Computed values

We ran GGA-PBEsol on MnCo3 [Pm-3m] (remark: doubtful) and found that its energy of formation is 0.08 eV/atom.
We ran vdW-DF on a V_Mg^0 center (site 2 of 9) in Mg17Tl6Al6 [C2] (29-atom simulation cell) (remark: doubtful) and found that its density of states within about 0.4 eV of the Fermi level is 0.340 states/eV per atom.
We ran GGA-PBE on a (101)-oriented Mg2Zn surface [I4/mmm] (12.4 Å thick layer) and found that its work function is 3.69 eV.
We ran r2SCAN meta-GGA on Ag5CuSn2 [Pmm2] (remark: doubtful: it includes the strain energy of another functional's geometry) and found that its energy of formation is 0.06 eV/atom.
When a neutral vanadium-on-molybdenum antisite in MoVSSe3 [P3m1] (24 atoms per supercell, pure elements as reference) is calculated with DFT-LDA (remark: doubtful: it includes the strain energy of another functional's geometry), the defect formation energy is 0.09 eV.
When a Ru_Co center (next to 6 Si and 2 Zr) in Zr3Co2Ni2Si5 [Pmm2] (1 in every 4 substituted) is calculated with PBE+rVV10L (remark: doubtful: it includes the strain energy of another functional's geometry), the substitution energy is 0.04 eV.
When Cu2As [P4/nmm] is calculated with PET-OMat-S (machine-learned potential), the energy of formation is 0.02 eV/atom.
When Sn3Ge5S4Se4 [Pm] is calculated with GLLB-SC (remark: doubtful: differences from other cells or methods may come from unequal k-meshes, smearings or other settings), the mean electron mass is 0.44 m_e.
We ran DFT-LDA on a two-dimensional structure of W2S3Se [Cm] (3L) and found that its hole mass (harmonic mean over directions) is 0.776 m_e.
We ran GGA-PBEsol on a V_W^0 center in WMoSSe3 [P3m1] (24-atom supercell at -2% equibiaxial strain parallel to (0001), pure elements as reservoirs) (remark: doubtful: it includes the strain energy of another functional's geometry) and found that its defect formation energy is 5.30 eV.
When a (11-20)-oriented In3P2As surface [P3m1] (8.5 Å thick layer) is calculated with r2SCAN meta-GGA, the ionization energy is 5.35 eV.
We ran r2SCAN meta-GGA on Pt2Si3 [P63/mmc] (remark: doubtful: it includes the strain energy of another functional's geometry) and found that its energy of formation is -0.50 eV/atom.